Simulation summary

| crystal | symmetry | theory | theoretical band gap [eV] |
|---|---|---|---|
| Mn3CP | Cmcm | DFT (PBEsol) | 0.0 |